Calculated properties

crystal & case & theory & remark & E$_{el}$(quartet) − E$_{el}$(doublet) [eV] \\
\hline
gaseous Ta(NEt2)3⁻ & doublet, anion of: tris(diethylamido)tantalum & B2GP-PLYP-D3(BJ)//ωB97X-D3(BJ) & spin-contaminated; an electronic state is unsure; more diffuse functions might bind the anion more; the ion is at best metastable & 0.09 \\
gaseous Rh(CO)(NO)⁺ & doublet, cation of: carbonyl(nitrosyl)rhodium & ωB97M-V//ωB97X-D3(BJ) & - & 0.48 \\
gaseous Co(C2H4) & name: (ethylene)cobalt & ωB97M-V//ωB97X-D3(BJ) & a ground state's spin is unsure; spin-contaminated & 0.13 \\
gaseous IrO(OH)⁻ & doublet, anion of: hydroxooxoiridium & B2GP-PLYP-D3(BJ)//ωB97X-D3(BJ) & - & 0.72 \\
gaseous TiCl(OH)⁻ & doublet, anion of: chloro(hydroxo)titanium & B2GP-PLYP-D3(BJ)//ωB97X-D3(BJ) & spin-contaminated & 0.27 \\
gaseous Ta(O)H⁻ & doublet, anion of: hydridooxotantalum & B2GP-PLYP-D3(BJ)//ωB97X-D3(BJ) & spin-contaminated & 0.37 \\
gaseous RuOI2⁻ & doublet, anion of: diiodooxoruthenium & B2GP-PLYP-D3(BJ)//ωB97X-D3(BJ) & - & 0.33 \\
gaseous Mo(CO)(CNMe)⁻ & doublet, anion of: carbonyl(methyl isocyanide)molybdenum & ωB97M-V//ωB97X-D3(BJ) & - & 0.30 \\
gaseous ZrI2⁻ & doublet, anion of: zirconium diiodide & r²SCAN-D4//ωB97X-D3(BJ) & a ground state's spin is unsure & -0.13 \\
gaseous NiH(acac)⁺ & doublet, cation of: (acetylacetonato)hydridonickel & r²SCAN-D4//ωB97X-D3(BJ) & - & 0.61 \\
gaseous WCpH⁻ & doublet, anion of: (cyclopentadienyl)hydridotungsten & B2GP-PLYP-D3(BJ)//ωB97X-D3(BJ) & - & 0.42 \\
gaseous Ru(dmae) & name: (2-dimethylaminoethoxo)ruthenium & PBE0-D3(BJ)//ωB97X-D3(BJ) & a ground state's spin is unsure & 0.06 \\
gaseous ZrF & name: zirconium monofluoride & B2GP-PLYP-D3(BJ)//ωB97X-D3(BJ) & a ground state's spin is unsure; spin-contaminated & 0.20 \\
gaseous MoOCl(OEt)⁻ & doublet, anion of: chloro(ethoxo)oxomolybdenum & PBE0-D3(BJ)//ωB97X-D3(BJ) & - & 0.14 \\
gaseous RuCl4⁺ & doublet, cation of: ruthenium tetrachloride & PBE0-D3(BJ)//ωB97X-D3(BJ) & - & 0.24 \\